Q: What does r²SCAN+rVV10 give for InAl2NAs2 (space group P3m1)?
A: The cell volume per atom is 20.0 A^3/atom.

Q: What does r2SCAN give for BiCuO$_2$ (space group C2/m)?
A: The cell volume per atom is 17.3 A^3/atom.

Q: What does r²SCAN+D3(BJ) give for NbSnS$_2$Se$_2$ (space group C2/m)?
A: The cell volume per atom is 23.5 A^3/atom.

Task: estimate the MACE-MPA-0 (machine-learned potential) result for ZrNi3Zn2 (space group P-3m1).
Answer: cell volume per atom 13.6 A^3/atom

Q: What does PET-OMat-S (machine-learned potential) give for InCdTiCl$_6$ (space group P312)?
A: The cell volume per atom is 30.0 A^3/atom.

Q: What does optB88-vdW give for LuScCl$_4$Br$_2$ (space group C2)?
A: The cell volume per atom is 27.5 A^3/atom.

Task: estimate the PBEsol result for Pd$_{10}$Pb$_2$BiSb (space group I4/mmm).
Answer: cell volume per atom 17.7 A^3/atom

Task: estimate the HSEsol result for ordered W$_{1.5}$Mo$_{1.5}$Al (space group Pmm2).
Answer: cell volume per atom 14.8 A^3/atom